Calculated properties

We ran transition-state theory on rev-vdW-DF2//r2SCAN+rVV10 on the reaction O-H* + HfCl4 → O-HfCl3* + HCl at a full inhibitor layer of isopropanol (bound by iPrOH + OH* → C3H7O* + H2O; 5.0 per nm²) on amorphous HfO2 surface bearing 6.7 OH groups per nm² (cell footprint 1.19 nm², gas pressure set to 10 Pa) (remark: not checked against measurements; from a constrained structure, not a true saddle; includes a rearrangement of the surface; one patch of a glass that a learned potential made; other bonds change too; with estimated vibrations) and found that its common logarithm of the net per-site reaction rate in s⁻¹ at 150 °C, competition from other reactions ignored is -25.3, its common logarithm of the net per-site reaction rate in s⁻¹ at 250 °C, competition from other reactions ignored is -20.7 and its common logarithm of the net per-site reaction rate in s⁻¹ at 350 °C, competition from other reactions ignored is -17.5.